Calculated properties

Calculations on a Cl atom (in Cl4W; bonded to W, and to 2 Ru of the surface) of reacted WCl6 (split into Cl4W (on Al and Ru) and 2 × Cl (on Al and Ru)) on pristine RuAl (110) facet (1.00 nm⁻² coverage) with PBEsol ΔSCF on r2SCAN+rVV10 geometries (remark: its lab check passed, but had no case like this; other products may be lower) yield a core-level Cl 2p3/2 binding energy (from the Fermi level, calibrated to one measured line) of 198.72 eV.